{"formula": "β-Si3N4(0001) functionalized with NH2 at 6.0/nm² and NH at 6.0/nm²", "case": "band of the twist of NH2 bonded to Hf and Si (mixed with the wag of NH2 bonded to Hf and Si; 2 modes per cell) at the reacting site before the step N-HfCl3* + NH3 → N-HfCl2(NH2)* + HCl (earlier: HfCl4 binds at N-H and loses Cl as HCl), 1.5 nm² cell", "xc": "PBEsol", "remark": "not checked against measurements", "infrared intensity per cell for polarization perpendicular to the surface [km/mol]": 32}
{"formula": "aqueous half-reaction [Ce(OH)(H2O)7]³⁺ + e⁻ ⇌ [Ce(OH)(H2O)7]²⁺", "xc": "ωB97M-V/C-PCM//B3LYP-D4 with no outer waters and a literature proton hydration energy", "remark": "the same calculation in ωB97M-V/SMD missed its lab check", "standard electrode potential vs SHE [V]": 2.32}
{"formula": "TiF4 on the Si-terminated C49-TiSi2(021) surface (a < c < b)", "xc": "optB88-vdW//rev-vdW-DF2", "remark": "the same calculation in rev-vdW-DF2 missed its lab check on binding energies", "ΔG_ads (harmonic approximation, 200 °C, 10 Pa) [eV]": 0.73, "ΔG_ads (harmonic approximation, 300 °C, 10 Pa) [eV]": 0.95, "ΔG_ads (harmonic approximation, 400 °C, 10 Pa) [eV]": 1.16}
{"formula": "MgCu2-type Al2Lu", "xc": "r2SCAN", "remark": "not checked against measurements", "squared free-carrier (Drude) plasma energy [eV²]": 18.9}
{"formula": "Σ77 (645)[11-2] symmetric tilt grain boundary in CsCl-type RhAl", "xc": "RPBE", "remark": "not checked against measurements", "γGB [J/m²]": 1.470}
{"formula": "(2×2)-O_fcc/Ir(111) at θ_O = 0.25", "case": "Al atom (in CH3Al; bonded to C, and to O and 2 Ir of the surface) of reacted AlHMe2 (split into CH3Al (on Ir and O), H (on Ir) and CH3 (on O)), coverage 0.98 per nm²", "xc": "RPBE ΔSCF on r²SCAN+rVV10 geometries", "remark": "not checked against measurements; other products may be lower", "core-level Al 2p3/2 binding-energy shift (relative to Al bonded to H and 2 C in gaseous AlHMe2, after adding the adsorbate-free surface's work function) [eV]": -1.62}
{"formula": "initially pristine wurtzite-phase ZnO (10-10), with 4.5 O per nm² replaced by S", "case": "reaction O(surface) + 1/2 S2(g) → S(surface) + 1/2 O2(g), 1.34 nm² cell", "xc": "r²SCAN+rVV10", "remark": "not checked against measurements", "average reaction energy from zero to this coverage [eV]": 0.62}
{"formula": "bare Ru(0001)", "case": "As atom (bonded to 3 H, and to Ru of the surface) of intact adsorbed AsH3, coverage 0.99 per nm²", "xc": "r²SCAN ΔSCF on r²SCAN+rVV10 geometries", "remark": "not checked against measurements; at best metastable, as a reacted form is lower", "As 3d5/2 chemical shift from arsenic bonded to 3 H in the free AsH3 molecule, vacuum-referenced by adding the adsorbate-free surface's work function [eV]": -1.43, "initial-state contribution to ΔCEBE(As 3d5/2) w.r.t. As bonded to 3 H in an isolated AsH3 molecule, with the work function φ of the adsorbate-free slab added [eV]": 1.83, "core-hole relaxation component of the arsenic 3d5/2 binding energy shift relative to As bonded to 3 H in an isolated AsH3 molecule, vacuum-aligned by adding the work function of the adsorbate-free slab [eV]": -3.26}
{"formula": "the gas-phase reaction TeH(NEt2) → Te + HNEt2", "xc": "CCSD(T)//PBE0-D3(BJ)", "remark": "not checked against measurements; the products need a change of spin", "enthalpy of activation at 298 K (one step) [kJ/mol]": 127.3}
{"formula": "F_i in a-Ga2O3", "case": "at a site where it rests at charge -1 as a fluoride ion, with F bonded to Ga at 2.03 Å, Ga at 2.06 Å, Ga at 2.29 Å, Fermi level at the conduction band minimum, against ½F2", "xc": "r2SCAN", "remark": "a learned potential made the glass; not checked against measurements; one site in one model", "E_form, charge state -1 [eV]": -3.77}
{"formula": "an adatom of Al on free-standing monolayer InSe", "xc": "r²SCAN+rVV10", "remark": "a shallow level, mostly set by the cell's size; depends on the cell's size; the same atoms are lower as another defect; such values missed their lab check", "donor level (1+/0) above Ev [eV]": 1.71, "donor level (1+/0) below Ec [eV]": 0.36, "absolute (+1/0) transition level (vacuum level = 0) [eV]": -4.56}
{"formula": "the reaction SiFCH3* → CH3* + SiF* on Ni-terminated δ-Ni2Si(100) (axes b < a < c)", "xc": "harmonic transition-state theory on rev-vdW-DF2", "remark": "this method missed its lab check on barriers", "log10(kf/s⁻¹) at 200 °C": 7.2, "log10(kf/s⁻¹) at 300 °C": 8.2, "log10(kf/s⁻¹) at 400 °C": 9.0, "log10 of the reverse rate constant in s⁻¹ at 300 °C, per site at unit coverages": 10.2}
{"formula": "sapphire (Al2O3)", "case": "As incorporated on the Al sublattice (AsAl), in its lowest form at each charge", "xc": "HSE06", "remark": "not checked against measurements", "defect relaxation volume for q = 0 [Å³]": 9.3, "biaxial strain coefficient of the formation energy, (001) plane, tensile strain positive, charge state q = 0 [meV/%]": -277, "slope of defect formation energy vs. axial tensile strain, uniaxial stress in the [100] direction, q = 0 [meV/%]": -97}
{"formula": "chlorine-terminated Si(001)-2×1 surface", "case": "reaction GeH4(g) + Cl* → GeH3* + HCl(g) (exchange with a surface group; the two bonds swap partners) at a surface Ge atom next to Si, 2.36 nm² cell", "xc": "RPBE//r²SCAN+rVV10", "remark": "not checked against measurements; includes a rearrangement after desorption", "energy of desorption of the gaseous product [eV]": -0.92}
{"formula": "amorphous ternary oxide containing indium and gallium in a mole ratio of 3 to 1", "case": "In atom (bonded to 6 O; 3.47 Å from the defect) at interstitial H (charge -1; as a hydroxyl; nearest metals In at 2.6 Å, Ga at 2.6 Å, In at 2.8 Å, In at 2.8 Å and In at 3.1 Å)", "xc": "r2SCAN", "remark": "not checked against measurements; a learned potential made the glass; it may ionize in a larger cell; metals trap two of the electrons, and in HSE06 such forms are almost never as stable as charge +1; includes a lasting rearrangement of the glass; without the cell's charged background, about 0.2 eV higher per unit of positive charge; with the core hole its sign may differ", "In 1s binding energy shift in the initial-state approximation, relative to the In mean in the pristine film [eV]": -0.22, "initial-state contribution to the In 1s binding energy shift, referenced to the same atom with no defect present [eV]": 0.19}
{"formula": "Ge dangling bond back-bonded to two Ge and one O near the Al2O3/Ge(001) interface", "case": "0.9 Å into the Ge from interface 1, the upper (001) face of Ge against Al2O3, total charge +1, reaction: Ge-H + H in a bond of the channel → bare Ge + H2", "xc": "HISS", "remark": "one path at one site in one model; the bonds that change differ from those named; not checked against measurements", "activation energy of the forward reaction [eV]": 1.07}
{"formula": "gas-phase dissociative ionization e⁻ + GeH2Ph → GeHPh + H⁺ + 2 e⁻", "xc": "CCSD(T)//ωB97X-D3(BJ)", "remark": "not checked against measurements", "thermochemical threshold Eth(0 K) [eV]": 15.89}
{"formula": "substitutional nitrogen impurity (N_O) in amorphous In-Ga-Zn-O of composition In:Ga:Zn = 5:1:6", "case": "at an O site originally bonded to Zn at 2.02 Å, In at 2.14 Å, Zn at 2.24 Å, In at 2.36 Å", "xc": "HISS", "remark": "a learned potential made the glass; not checked against measurements, and a related check on crystals missed; one site in one model", "ΔE_rxn of O vacancy filling (½N2 reference, charge 0 → -1, EF = EC, negative when favored) [eV]": 0.82, "ΔE_rxn of O vacancy filling (½N2 reference, charge +2 → -1, EF = EC, negative when favored) [eV]": 0.32}
{"formula": "Hf2Si2O5N2 in the amorphous state", "case": "reaction Si-O + H2O → Si-OH + H-O of one molecule with one Si-O bond, at one 1.59 Å bond picked as typical, with the attacked Si bonded to 3 O and 1 N, and the leaving O to 2 Si at an angle of 171° to the bond", "xc": "r²SCAN+rVV10", "remark": "a learned potential made the glass; other bonds change too; the highest of 2 saddles; rough, as the saddle's unstable mode wasn't resolved; the attacked bond doesn't fully break; a higher saddle may lie on the way", "zero-point correction to ETS, with the free gas and the empty glass as reference [eV]": 0.08}
{"formula": "splitting of SiH3CH2CHCH2* into CH2CHCH2* + SiH3* on the mixed cobalt/silicon-terminated CoSi(100) surface", "xc": "rev-vdW-DF2", "remark": "not checked against measurements", "energy of reaction with all species adsorbed separately [eV]": -0.19}
{"formula": "amorphous 2:1:1 indium-gallium-zinc oxide", "case": "O atom (neighbours In at 2.08 Å (which has 5 O), In at 2.13 Å (6 O), In at 2.16 Å (5 O); 2.86 Å from the defect) at an O vacancy (charge 0; the missing O was bonded to 2 In and 2 Zn; nearest metals Zn at 1.6 Å, Zn at 1.9 Å, In at 2.1 Å, In at 2.5 Å and Ga at 3.4 Å)", "xc": "HSE06 ΔSCF on r²SCAN geometries", "remark": "not checked against measurements; a learned potential made the glass", "EB(O 1s) − ⟨EB(O 1s, defect-free film)⟩ [eV]": -0.19}
{"formula": "Ta2O5 in the amorphous state", "case": "one N2 molecule, at one cell's lowest site, centred 3.24 Å from the nearest atom of the undisturbed glass, closest contact N to O 2.96 Å", "xc": "rev-vdW-DF2 on r²SCAN+rVV10 geometries", "remark": "not checked against measurements; a learned potential made the glass", "insertion energy (from the gas phase, negative when bound) [eV]": -0.30}
{"formula": "thermal atomic layer deposition of Mo on Mo(110) from MoBr4 and Zn(C2H5)2, with MoBr4 dosed first", "case": "doses: 10 Pa for 2 s then 100 Pa for 10 s, with 5 s purges", "xc": "a mean-field microkinetic model on optB88-vdW//rev-vdW-DF2 (worse than guessing on published processes)", "remark": "this model missed its lab check; no growth of Mo, with solid C favoured; that may be false, as this functional puts deposition too far uphill", "net Mo GPC at 100 °C [atoms/nm²]": 0.00, "net Mo GPC at 200 °C [atoms/nm²]": 0.00, "net Mo GPC at 300 °C [atoms/nm²]": 0.00, "net Mo GPC at 400 °C [atoms/nm²]": 0.00}
{"formula": "Ni(CH2CHCH2)2 + Si2H6 → NiH(CH2CHCH2) + CH2CHCH2SiH2SiH3 (gas-phase ligand exchange)", "xc": "ωB97X-D3(BJ)", "r(Ni–H) for the bond formed in the first product [Å]": 1.49, "Mayer bond order (MBO) of the newly formed Ni–H bond in the first product": 0.83, "Ni Hirshfeld charge (first product) [e]": 0.13, "length of the new silicon–carbon bond in the second reaction product [Å]": 1.89, "Si–C Mayer bond order in the second product (new bond)": 1.04, "q(Si) (Hirshfeld, reaction site, second product) [e]": 0.23}